1. cubic SrHfO3 (Pm-3m, #221): PBE lowest zone-centre optic mode frequency (negative when imaginary) -39.76 1/cm, mean high-frequency relative permittivity 4.291, zero-frequency electronic refractive index (directional average) 2.071, birefringence Δn (ne − no) 0.000
2. cubic perovskite BaTiO3, under uniaxial strain of -0.5% in the [110] direction: rigid-ion Morse (force field) lowest zone-centre optic mode frequency (negative when imaginary) 191.1 1/cm
3. Al3P2As (P3m1, #156), under uniaxial strain of -1.2% in the [0001] direction: PBE lowest zone-centre optic mode frequency (negative when imaginary) 77.68 1/cm, mean high-frequency relative permittivity 8.522, zero-frequency electronic refractive index (directional average) 2.919, birefringence Δn (ne − no) -0.019
4. Sn2Si4CGe5 (P1, #1): PET-OMAD-S (machine-learned potential) lowest zone-centre optic mode frequency (negative when imaginary) 37.95 1/cm